## slab model of the orthorhombic Pca21 HfO2 (111) surface (free-standing, 5 cation layers), spontaneous polarization along c, positive termination gains 2 F⁻ and negative termination has 2 O swapped for F, both per 45 Å²
one-shot HSE06 on r2SCAN+rVV10 orbitals and geometries results
remark: not checked against measurements; includes the effect of the field from its faces' net charge
surface excess energy per unit area, averaged over the top and bottom surfaces and referenced to the crystal and free HF and H2O at 0 K: 0.439 J/m^2
relative energy ΔE with the bulk m-phase (P21/c) and isolated HF and H2O at 0 K as reference states: 195.0 meV per cation
energy change ΔE on adding charges to the faces of the bare film by uptake of HF and loss of H2O (per pair, negative when favoured): -2.572 eV

## slab model of the orthorhombic Pca21 Hf0.5Zr0.5O2 (111) surface (free-standing, 5 cation layers), peroxo species formed by adding 1 O to each surface of a 45 Å² cell, c-axis polarization, Hf and Zr occupying alternate cation planes
PBEsol on r2SCAN+rVV10 geometries results
remark: not checked against measurements; includes the effect of the field from its faces' net charge
surface excess energy per unit area relative to the parent crystal and gaseous O2 at 0 K, averaged over both sides: 1.369 J/m^2
total energy referenced to the bulk monoclinic (P21/c) crystal and isolated O2 molecules at T = 0 K: 443.1 meV per cation
adsorption energy per O atom as peroxide, relative to the bare film and O2 (negative if favorable): 0.054 eV

## cubic-derived (Fm-3m) ZrO2 (110) film with 8 layers of metal ions and vacuum on both sides, 3 H2O adsorbed on each surface per 36 Å² cell
PBEsol on r2SCAN+rVV10 geometries results
remark: not checked against measurements; the film left that phase as it relaxed, and what it became depends on the search
surface excess energy per unit area relative to the parent crystal and gaseous H2O at 0 K, averaged over both sides: -0.510 J/m^2
total energy referenced to the bulk monoclinic (P21/c) crystal and isolated H2O molecules at T = 0 K: -1.8 meV per cation